First-principles data

Task: estimate the r2SCAN+rVV10 result for Sn2O3 (space group R-3).
Answer: hole mass (in the ab plane) 0.89 m_e and hole mass (along c) 0.49 m_e

Q: What does r2SCAN+rVV10 give for (O2)Sb(Cl2)F6 (space group P-1)?
A: The hole mass (along a) is 5.3 m_e and the hole mass (at 8° from b) is 36 m_e.

Task: estimate the r2SCAN+rVV10 result for Ni2PtS6 (space group C2/m).
Answer: hole mass (at 4° from a) 0.75 m_e, hole mass (along b) 1.3 m_e and hole mass (at 4° from the normal to the ab plane) 2.1 m_e

Q: What does r²SCAN give for Ag2NpO4 (space group C2/m)?
A: The hole mass (at 9° from a) is 2.8 m_e, the hole mass (at 9° from the normal to the ab plane) is 5.4 m_e and the hole mass (along b) is 13 m_e.